amorphous HfO₂ film surface with an areal OH density of 6.7/nm², reaction [C2H4S2]H* + HfCl4 → [C2H4S2]HfCl3* + HCl at a full inhibitor layer of 1,2-ethanedithiol (bound by ethanedithiol + OH* → C2H5S2* + H2O; 3.3 per nm²), less one molecule per cell,, 1.19 nm² surface unit cell, gas-phase pressure of 10 Pa; transition-state theory on ωB97M-V//r²SCAN+rVV10 (remark: not checked against measurements; one patch of a glass that a learned potential made; with estimated vibrations); base-10 logarithm of the unimolecular rate constant from the adsorbed state in s⁻¹ at 250 °C 0.0
beta-Si₃N₄ (0001) with 6.0 OH and 6.0 NH groups per nm², reaction O-H* + Ru(C6H6)(chd) → O-Ru(chd)(C6H6·H)* (Ru(C6H6)(chd) = (benzene)(1,3-cyclohexadiene)ruthenium), surface cell area 1.50 nm²; r²SCAN+rVV10 (remark: not checked against measurements; the slab has a lower form); energy change of reaction from isolated reactants to adsorbed products 0.26 eV
clean (100)-oriented TiN surface, reaction [C5H4N]* + Mo(CO)6 → [C5H4N]Mo(CO)5* + CO at a full inhibitor layer of pyridine (bound by pyridine → C5H4N* + ½ H2; 4.5 per nm²), 1.78 nm² surface unit cell, gas-phase pressure of 10 Pa; transition-state theory on r²SCAN+rVV10 (remark: not checked against measurements; from a constrained structure, not a true saddle; its electronic state is in doubt; the final products' energy is unknown; with estimated vibrations); log10 of the net rate per site in s⁻¹ at 150 °C, for this reaction in the absence of competing ones -60.9; log10 of the net rate per site in s⁻¹ at 250 °C, for this reaction in the absence of competing ones -49.6; log10 of the net rate per site in s⁻¹ at 350 °C, for this reaction in the absence of competing ones -41.9
amorphous SiO₂ film surface with an areal OH density of 4.1/nm², reaction C8H18O3P* + H2 → OctPO3H2 + H* at a full inhibitor layer of octylphosphonic acid (bound by OctPO3H2 + OH* → PC8H18O3* + H2O; 4.1 per nm²), 1.45 nm² surface unit cell, gas-phase pressure of 10 Pa; transition-state theory on optB88-vdW//r²SCAN+rVV10 (remark: r2SCAN+rVV10 missed its lab check on layers' densities and losses; one patch of a glass that a learned potential made; the reference surface relaxed to a lower form; the slab has a lower form); Arrhenius Ea of the reaction from the adsorbed state at 250 °C 1.56 eV; base-10 logarithm of the unimolecular rate constant from the adsorbed state in s⁻¹ at 250 °C -3.7; log10 of the backward rate constant (s⁻¹) at 250 °C 6.3; Arrhenius activation energy of the gaseous product's desorption step, 250 °C 1.62 eV; log10 k in s⁻¹ for the product desorption step at 250 °C 5.9; log10 of the reaction probability per impingement at T = 250 °C -17.6